formula & system & theory & shortest Ti–C bond length (central atom to ligand) [angstrom] & longest Ti–C distance from the central atom to a ligand [angstrom] & R_Ti–Br [angstrom] & Br–Ti–Cp(centroid) [°] \\
\hline
gaseous TiCpBr⁺ & doublet, cation of: bromo(cyclopentadienyl)titanium & ωB97X-D3(BJ) & 2.254 & 2.320 & 2.323 & 176 \\